Simulation summary

Crystal	System	Functional	Remark	Segregation energy from a substitutional site in bulk Cu (negative if bound) (most stable site) [eV]
S at the fcc Cu Σ5 (210)[001] symmetric tilt GB	one solute atom per 0.86 nm²	PBEsol	the same calculation in r2SCAN missed its lab check	-1.08